First-principles data

Formula & Space group & Case & Method & Remark & Cell spin magnetic moment [μ_B] & Maximum site-projected spin moment [μ_B] \\
\hline
zinc-blende indium nitride & - & neutral Vac_In, cell size N_atoms = 32 & DFT (r2SCAN) & - & 3.075 & 0.492 \\
trigonal ordered W0.5Mo0.5Te2 & P-3m1, #164 & Bi_Te (site 3 of 4), 1/24 substitution & DFT (PBE) & doubtful & 0.000 & 0.000 \\
orthorhombic LiGe2N3 & Cmc2_1, #36 & C_N (4-fold site), 1/18 substitution & DFT (PBEsol) & - & 1 & 0.401 \\
trigonal In2Ga3AlN6 & P3m1, #156 & neutral Vac_N (site 1 of 6), cell size N_atoms = 48 & optB88-vdW & doubtful & 0.226 & 0.038 \\